First-principles data

| Formula | Symmetry | Case | Theory | Remark | Result |
|---|---|---|---|---|---|
| WReTe4 | P-1 | sheet, 2 layers | HSE06+D3(BJ) | - | density of states within about 0.2 eV of the Fermi level 0.209 states/eV per atom |
| ZrAgAl | P63/mmc, hexagonal | (11-20)-oriented surface, 6.8 Å thick | GGA-PBEsol | - | density of states within about 0.2 eV of the Fermi level 1.003 states/eV per atom |
| BaAu2 | I41/amd, tetragonal | (100)-oriented surface, 8.9 Å thick | r²SCAN+SOC | - | density of states within about 0.2 eV of the Fermi level 0.435 states/eV per atom |
| La4Sn2O | I4/mmm | - | DFT-LDA | - | density of states within about 0.2 eV of the Fermi level 1.111 states/eV per atom |
| Ta2AuAl | P4mm, tetragonal | (110)-oriented surface, 8.0 Å thick | HSEsol | - | density of states within about 0.2 eV of the Fermi level 0.495 states/eV per atom |
| PtPd8 | I4/mmm, tetragonal | (001)-oriented surface, 7.8 Å thick | optB88-vdW | - | density of states within about 0.2 eV of the Fermi level 2.030 states/eV per atom |
| Co2NiAl5 | I4mm, tetragonal | - | r²SCAN+rVV10 | - | density of states within about 0.2 eV of the Fermi level 0.506 states/eV per atom |
| Zr2InN | R-3m, rhombohedral | - | r2SCAN meta-GGA | - | density of states within about 0.2 eV of the Fermi level 0.432 states/eV per atom; mean Fermi velocity 4.000 10⁵ m/s |
| Co3Si2 | P-3m1 | (10-10) surface, 9.7 Å film | HISS | - | density of states within about 0.2 eV of the Fermi level 0.218 states/eV per atom |
| AuCu2NiSn2 | C2/m | (100) surface, 13.0 Å film | vdW-DF2 | - | density of states within about 0.2 eV of the Fermi level 0.435 states/eV per atom |
| ScZrRuFe | F-43m, cubic | (110)-oriented surface, 11.1 Å thick | GGA-PBEsol | - | density of states within about 0.2 eV of the Fermi level 0.983 states/eV per atom; spin polarisation near the Fermi level -22.48 %; largest spin moment on one atom 2.021 μB |
| InSn2 | I4/mmm, tetragonal | (001)-oriented surface, 22.1 Å thick | GGA-PBEsol | - | density of states within about 0.2 eV of the Fermi level 0.519 states/eV per atom |
| In2BiTe | Cmcm, orthorhombic | - | r²SCAN+SOC | - | density of states within about 0.2 eV of the Fermi level 0.304 states/eV per atom |
| BaPtZn3 | I4mm, tetragonal | (100)-oriented surface, 6.6 Å thick | DFT-LDA | - | density of states within about 0.2 eV of the Fermi level 0.394 states/eV per atom |
| PtPd5Ag4 | P4/mmm, tetragonal | - | OFR2 | doubtful | density of states within about 0.2 eV of the Fermi level 0.798 states/eV per atom |
| ScZr2Ni2 | P4/mbm, tetragonal | (100)-oriented surface, 7.3 Å thick | DFT-LDA | - | density of states within about 0.2 eV of the Fermi level 1.050 states/eV per atom |
| LiLaSn2 | Cmcm | (001) surface, 11.3 Å film | HSE06 hybrid DFT | - | density of states within about 0.2 eV of the Fermi level 0.344 states/eV per atom |
| MgYPd | Pnma | (001) surface, 17.1 Å film | BEEF-vdW | - | density of states within about 0.2 eV of the Fermi level 0.767 states/eV per atom |
| Ta3W3Mo2 | Immm, orthorhombic | - | r2SCAN meta-GGA | - | density of states within about 0.2 eV of the Fermi level 0.462 states/eV per atom |
| CrMnCoSi | F-43m | (110) surface, 5.9 Å film | GGA-PBEsol | doubtful | density of states within about 0.2 eV of the Fermi level 0.990 states/eV per atom; spin polarisation near the Fermi level 17.99 %; largest spin moment on one atom 2.853 μB |
| Fe6Ga | R-3m | (0001) surface, 17.1 Å film | r2SCAN meta-GGA | - | density of states within about 0.2 eV of the Fermi level 0.509 states/eV per atom; largest spin moment on one atom 3.216 μB |
| Zr4WZn3 | P4/mmm, tetragonal | (110)-oriented surface, 9.5 Å thick | r²SCAN+SOC | - | density of states within about 0.2 eV of the Fermi level 0.858 states/eV per atom |
| Mg2Pt3Pd8 | P-1, triclinic | (010)-oriented surface, 11.8 Å thick | rev-vdW-DF2 | - | density of states within about 0.2 eV of the Fermi level 1.306 states/eV per atom |
| MoNiB2 | Pnma, orthorhombic | (001)-oriented surface, 13.4 Å thick | r2SCAN meta-GGA | - | density of states within about 0.2 eV of the Fermi level 0.296 states/eV per atom |